DFT-HSE06 run on an O vacancy near the interface of amorphous Al2O3 on β-Ga2O3(-201), 3.7 Å into the amorphous Al2O3 from interface 1, at a site bonded to 3 Al (remark: one site in one model; shallow levels aren't counted; a lower structure may be missing) finished: stable charge across the gap of β-Ga2O3 = 2 e
HISS run on Cl-decorated V_O near the interface between amorphous SiO2 and the (-201) face of β-Ga2O3, site 1.0 Å deep in the β-Ga2O3 layer from interface 1 (remark: one site in one model; shallow levels aren't counted) finished: stable charge across the gap of β-Ga2O3 = 1 e